Calculated properties

We ran r²SCAN on SrMg$_{2}$N$_{2}$ (strontium magnesium nitride) [P$\bar{3}$m1, #164] (uniaxial [1$\bar{1}$00] strain of -1.5%) and found that its energy relative to the unstrained cell is 1.904 meV/atom and its uniaxial stress, positive in tension is -2.722 GPa.

When Ag2HgGeS4 [I-42m] (-1% biaxial strain in the (001) plane) is calculated with PBEsol, the energy relative to the unstrained cell is 0.745 meV/atom and the mean in-plane stress, positive in tension is -0.537 GPa.

When MgZn$_{2}$S$_{2}$Se [P3m1, #156] (+1% (0001) biaxial strain) is calculated with PBEsol, the energy relative to the unstrained cell is 1.569 meV/atom and the mean in-plane stress, positive in tension is 1.225 GPa.

When Ga$_{3}$AlN$_{4}$ (gallium aluminum nitride) [P3m1, #156] (-1.2% (0001) biaxial strain) is calculated with PET-MAD-S 1.6 (machine-learned potential), the energy relative to the unstrained cell is 4.484 meV/atom and the mean in-plane stress, positive in tension is -5.471 GPa.

When monoclinic BeMg3SeTeS2 [Cm] (-0.8% uniaxial strain along [010]) is calculated with r²SCAN, the energy relative to the unstrained cell is 0.298 meV/atom and the uniaxial stress, positive in tension is -0.509 GPa.

We ran LDA on Ga$_{2}$SiS [I$\bar{4}$2d, #122] (uniaxial [100] strain of +2%) and found that its energy relative to the unstrained cell is 1.734 meV/atom and its uniaxial stress, positive in tension is 1.390 GPa.

We ran SevenNet-l3i5 (machine-learned potential) on BaV2PdO8 [P-3] (+1% biaxial strain in the (11-20) plane) and found that its energy relative to the unstrained cell is 0.713 meV/atom and its mean in-plane stress, positive in tension is 0.731 GPa.

When orthorhombic zinc germanium nitride (uniaxial [100] strain of +1%) is calculated with PBEsol, the energy relative to the unstrained cell is 0.924 meV/atom and the uniaxial stress, positive in tension is 2.627 GPa.

When CdZnSeTe [Pmm2, #25] (+2% (001) biaxial strain) is calculated with SOGGA, the energy relative to the unstrained cell is 3.278 meV/atom and the mean in-plane stress, positive in tension is 1.010 GPa.

We ran r²SCAN on Sr$_{2}$CN$_{2}$F$_{2}$ [P$\bar{3}$m1, #164] (under uniaxial strain of +1% in the [1$\bar{1}$00] direction, other dimensions fixed) and found that its energy relative to the unstrained cell is 0.517 meV/atom and its uniaxial stress, positive in tension is 0.974 GPa.

We ran PBEsol on cubic boron arsenide [F$\bar{4}$3m, #216] (uniaxial [001] strain of +1.5%) and found that its energy relative to the unstrained cell is 2.329 meV/atom and its uniaxial stress, positive in tension is 3.711 GPa.

We ran PET-OMAD-S (machine-learned potential) on Ge$_{2}$Si$_{3}$C$_{3}$ [P3m1, #156] (+3% [11$\bar{2}$0]/[1$\bar{1}$00] shear strain) and found that its energy relative to the unstrained cell is 2.747 meV/atom and its shear stress is 2.413 GPa.

We ran r²SCAN on ScInN$_{2}$ (scandium indium nitride) [P4/nmm, #129] (+1.5% (001) biaxial strain) and found that its energy relative to the unstrained cell is 5.193 meV/atom and its mean in-plane stress, positive in tension is 4.683 GPa.

We ran PET-OMat-S (machine-learned potential) on Au3AgZn4 [R-3m] (+1.12% shear strain between [0001] and [11-20]) and found that its energy relative to the unstrained cell is 0.109 meV/atom and its shear stress is 0.186 GPa.

We ran r²SCAN on manganese aluminum (MnAl) [Pm$\bar{3}$m, #221] (-1% (111) biaxial strain) (remark: doubtful) and found that its energy relative to the unstrained cell is 2.868 meV/atom.

We ran MACE-MPA-0 (machine-learned potential) on GaBP$_{2}$ [R3m, #160] (+1% (10$\bar{1}$0) biaxial strain) and found that its energy relative to the unstrained cell is 1.885 meV/atom and its mean in-plane stress, positive in tension is 1.891 GPa.

We ran r²SCAN on Cs$_{5}$AgCl$_{4}$ (cesium silver chloride) [I4/mmm, #139] (uniaxial [001] strain of +1.6%) and found that its energy relative to the unstrained cell is 0.918 meV/atom and its uniaxial stress, positive in tension is 0.396 GPa.

When cubic cadmium peroxide [Pa$\bar{3}$, #205] (-3.6% (110) biaxial strain) is calculated with mBEEF, the energy relative to the unstrained cell is 17.81 meV/atom and the mean in-plane stress, positive in tension is -5.856 GPa.

When Ga$_{2}$AlBN$_{4}$ [P$\bar{4}$2m, #111] (+2.25% [100]/[001] shear strain) is calculated with PET-OMat-S (machine-learned potential), the energy relative to the unstrained cell is 2.718 meV/atom and the shear stress is 4.007 GPa.

When zirconium trisulfide (ZrS$_{3}$) [P2$_{1}$/m, #11] (uniaxial [100] strain of -2%) is calculated with rVV10, the energy relative to the unstrained cell is 2.968 meV/atom and the uniaxial stress, positive in tension is -2.207 GPa.

We ran SevenNet-l3i5 (machine-learned potential) on FeNiP [P-62m] (+5.4% shear strain between [11-20] and [0001]) and found that its energy relative to the unstrained cell is 7.125 meV/atom and its shear stress is 3.909 GPa.

We ran r2SCAN+D3(BJ) on Sb$_{4}$O$_{2}$S$_{2}$TeSe [Cm, #8] (uniaxial [010] strain of +2%) and found that its energy relative to the unstrained cell is 2.845 meV/atom and its uniaxial stress, positive in tension is 1.916 GPa.

We ran PBEsol on YAlF$_{6}$ (yttrium aluminum fluoride) [Fm$\bar{3}$m, #225] (+3% (001) biaxial strain) and found that its energy relative to the unstrained cell is 21.20 meV/atom and its mean in-plane stress, positive in tension is 6.723 GPa.

We ran PET-OMat-S (machine-learned potential) on Mg$_{4}$ZnS$_{3}$Se$_{2}$ [R3m, #160] (+0.5% (0001) biaxial strain) and found that its energy relative to the unstrained cell is 0.357 meV/atom and its mean in-plane stress, positive in tension is 0.480 GPa.